First-principles data

B3LYP-D4/C-PCM with no outer waters run on aqueous-phase [Pb(NH2OH)2(H2O)3]2+, roughly square pyramidal, singlet, ligand bound by 1 O on N and 1 amine N, protonated at O on N and amine N; ligand, in any protonation state: hydroxylamine finished: internuclear distance between the most positively charged H and the O bonded to it = 0.971 angstrom, ZPE correction = 413.4 kJ mol⁻¹, number of atoms coordinated to Pb = 5
B3LYP-D4/C-PCM with no outer waters run on [Fe(NH2OH)(H2O)5]³⁺(aq), octahedral, sextet, ligand bound by 1 O on N, protonated at amine N; ligand, in any protonation state: hydroxylamine finished: internuclear distance between the most positively charged H and the O bonded to it = 0.974 angstrom, ZPE correction = 441.1 kJ mol⁻¹, number of atoms coordinated to Fe = 6
B3LYP-D4/C-PCM with no outer waters run on aqueous [Cu(C2H4N4)(OH)(H2O)3]⁺, square pyramidal, doublet, ligand bound by 1 ring N, protonated at ring N; ligand, in any protonation state: 3-amino-1,2,4-triazole finished: internuclear distance between the most positively charged H and the O bonded to it = 0.972 angstrom, ZPE correction = 431.1 kJ mol⁻¹, number of atoms coordinated to Cu = 5
B3LYP-D4/C-PCM with no outer waters run on uncharged aqueous species [Co(C6H4O2)(H2O)4], octahedral, quartet, ligand bound by 2 phenolic O; ligand, in any protonation state: catecholate finished: internuclear distance between the most positively charged H and the O bonded to it = 0.970 angstrom, ZPE correction = 479.2 kJ mol⁻¹, number of atoms coordinated to Co = 6